First-principles data

AM05 predicts that PdCuAl₂ (P4/mmm) has a density of electronic states g(E) within roughly 0.4 eV on either side of the Fermi level of 0.205 states/eV per atom.

hybrid DFT (HSE06) predicts that Mg₄VO₅ (I4/m) (remark: not the ground state) has a net magnetization of 0.30 Bohr magnetons per atom.

PET-OMat-S (machine-learned potential) gives ScCuPb (P-62m) an E_f of -0.22 eV atom⁻¹.

DFT (LDA) predicts that Pb₂Si₂GeC₃ (Amm2) has a density of electronic states g(E) within roughly 0.4 eV on either side of the Fermi level of 0.310 states/eV per atom.

DFT (r2SCAN) gives a neutral S-on-Si antisite (SSi) in Ba₂SiS₄ (P2₁/m) (28 atoms per supercell) a mean outward relaxation of the nearest neighbours around the defect of 0.126 Å and a greatest distance moved by any host atom of 0.548 Å.

DFT (PBEsol) gives Sb-site Cd (CdSb) in Zr₁₀AlSnSb₄ (I422) (12.5% Cd substitution) a density of electronic states g(E) within roughly 0.4 eV on either side of the Fermi level of 0.781 states/eV per atom.

PET-MAD-S 1.6 (machine-learned potential) gives Ir₃Rh₃Al₈ (Pm) a S-wave velocity of the polycrystalline material of 2.860 km s⁻¹ and an elastic Debye temperature θD of 388.2 K.

DFT (PBEsol) predicts that the (11-20) surface of Au3Ag (P-6m2) (7.1 Å film) (remark: doubtful) has a density of electronic states g(E) within roughly 0.2 eV on either side of the Fermi level of 0.401 states/eV per atom.